C$_7$H$_4$Cl$_5$FOTi [No. 14] / r2SCAN+rVV10 / mean Bader basin volume (Ti): 8.1 Å³ / mean Bader basin volume (H): 6.0 Å³ / mean Bader basin volume (C): 9.8 Å³ / mean Bader basin volume (O): 13.8 Å³ / mean Bader basin volume (Cl): 30.6 Å³ / mean Bader basin volume (F): 17.1 Å³